We ran r2SCAN on Cu$_{2}$AgAu (P4/mmm) and found that its ε$_{1}$ at 633 nm is -11 and its imaginary part of the dielectric function at 633 nm is 5.1.
When Rb$_{5}$AuAs$_{2}$ (P6$_{3}$/mmc) is calculated with r²SCAN+rVV10, the Rb 4p electron count per atom (filled states) is 6.0, the normalized first moment of the occupied Rb 4p projected density of states about the VBM is -12.51 eV, the Au 5d electron count per atom (filled states) is 9.7, the normalized first moment of the occupied Au 5d projected density of states about the VBM is -3.97 eV, the As 4s electron count per atom (filled states) is 1.8 and the normalized first moment of the occupied As 4s projected density of states about the VBM is -9.47 eV.
We ran r²SCAN+rVV10 on Ba8Bi5Sb (I-4) and found that its Sb 5s electron count per atom (filled states) is 1.8, its antimony 5s band centre (filled states only, Fermi level at zero) is -7.68 eV, its Sb 5p electron count per atom (filled states) is 4.8 and its antimony 5p band centre (filled states only, Fermi level at zero) is -0.83 eV.
We ran r2SCAN on La$_{2}$AgZn$_{2}$ (P4/mbm) and found that its free-carrier plasma energy without interband screening is 3.23 eV, its lowest bare plasma energy over all polarisations is 3.06 eV, its lowest plasmon energy is 11.87 eV, its quasi-static Q$_{LSPR}$ (−ε$_{1}$/ε$_{2}$) at 633 nm is 0.64, its total solar absorptance of an opaque surface is 31 % and its luminous transmittance of a 10 nm thick film is 28 %.
When NbVS$_{4}$ (Pm) is calculated with r²SCAN + spin-orbit coupling, the MAE per unit volume is 0.0037 MJ/m³ and the E$_{MCA}$ is 0.0026 meV per magnetic atom.
We ran r2SCAN on CaIrAl (Pbcm) and found that its volume-normalized absorption cross section of a small nanosphere in water (400–700 nm) is 18 μm²/μm³ and its volume-normalized absorption cross section of a small nanosphere in water (700–1350 nm) is 5.5 μm²/μm³.
When BaIrGa3 (Pm-3m) is calculated with r2SCAN, the average Ba Bader charge is 0.99 e, the average Ir Bader charge is -1.41 e and the average Ga Bader charge is 0.14 e.
We ran r2SCAN on FeAu$_{2}$CrS$_{4}$ (P$\bar{3}$m1) and found that its shear modulus is 36.5 GPa, its Young's modulus E is 96.8 GPa, its Poisson's ratio (μ) is 0.33, its ρ$_{calc}$ is 7.25 g/cm³, its K is 80.8 GPa and its universal anisotropy index (5G_V/G$_{R}$ + K$_{V}$/K$_{R}$ − 6) is 2.4.
We ran r2SCAN on TiV$_{2}$Mo$_{6}$ (C2/m) and found that its mean Bader basin volume V$_{Bader}$ of Ti is 10.1 Å^3, its mean Bader basin volume V$_{Bader}$ of V is 11.6 Å^3 and its mean Bader basin volume V$_{Bader}$ of Mo is 17.1 Å^3.
When CsRu(SO$_{4}$)$_{2}$ (C2/m) is calculated with r2SCAN, the closest S–O contact distance is 1.45 Å, the closest Ru–O contact distance is 2.03 Å and the closest Cs–O contact distance is 3.14 Å.
When LaSc$_{2}$Ge$_{4}$ (Immm) is calculated with r2SCAN, the average La Bader charge is 1.43 e, the average Sc Bader charge is 1.52 e and the average Ge Bader charge is -1.12 e.
We ran r2SCAN on the 151Eu Mössbauer spectrum of K2EuNb5O15 (Pbam) and found that its Eu isomer shift δ (vs. EuF$_{3}$) is -1.4 mm/s.
When LaRu$_{2}$ (P6$_{3}$/mmc) is calculated with r2SCAN, the interband contribution to ε$_{2}$ at 3 eV is 21 and the interband contribution to ε$_{2}$ at 5 eV is 9.8.
We ran r2SCAN on Rb$_{2}$SiP$_{4}$O$_{13}$ (P$\bar{1}$) and found that its closest P–O contact distance is 1.47 Å, its closest Si–O contact distance is 1.76 Å and its closest Rb–O contact distance is 2.80 Å.
We ran r²SCAN+rVV10 on Na$_{4}$ZnBr$_{6}$ (Cc) and found that its average volume per atom is 30 Å³/atom.
We ran r²SCAN+U+rVV10 shifted to the HSE06 gap on NaMnBr$_{4}$ (C2/c) and found that its calculated onset energy in excess of the band gap E$_{g}$ is 0.08 eV, its E$_{onset}$ (direct absorption, α = 10/μm) is 1.84 eV, its direct absorption coefficient at 589 nm is 21 per μm and its ideal solar cell efficiency for a 0.5 μm thick absorber with direct absorption only is 29.2 %.
We ran r2SCAN on Mo3Mn3C (Fd-3m) and found that its Mo 4d partial density of states at the Fermi level per eV per Mo atom is 0.64, its Mn 3d partial density of states at the Fermi level per eV per Mn atom is 0.47 and its C 2p partial density of states at the Fermi level per eV per C atom is 0.075.
We ran r2SCAN on ZrTiCo$_{2}$Ir$_{2}$Zn$_{2}$ (P$\bar{4}$m2) and found that its Ir 5d electron count per atom (filled states) is 8.2, its iridium 5d band centre (filled states only, Fermi level at zero) is -2.95 eV, its Zn 3d electron count per atom (filled states) is 9.9 and its zinc 3d band centre (filled states only, Fermi level at zero) is -7.02 eV.
We ran r²SCAN+U on NpVF$_{6}$ (Fm$\bar{3}$m) and found that its site-resolved magnetic moment (Np) is 2.72 Bohr magnetons and its site-resolved magnetic moment (V) is 2.16 Bohr magnetons.
When La$_{2}$HBr$_{3}$ (C2/m) is calculated with r²SCAN+rVV10, the energy separation to the next valence band of the same spin is 0.11 eV.
We ran r2SCAN on TiTa5C4 (C2/m) and found that its mean ε2 over 800–2500 nm (interband only, no Drude term) is 30.
We ran r2SCAN on LaRuGeSi$_{2}$ (I4mm) and found that its calculated band gap is 0.0 eV.
We ran r²SCAN+rVV10 on Sr$_{6}$Pd$_{2}$Cu (C2/m) and found that its density of electronic states at ε$_{F}$ is 0.55 per eV per atom.
We ran r²SCAN+U+rVV10 on V$_{2}$(OH)$_{2}$BrCl (P3m1) and found that its absolute value of the nuclear quadrupole coupling constant of chlorine is 3.78 MHz and its highest Cl NQR frequency is 1.91 MHz.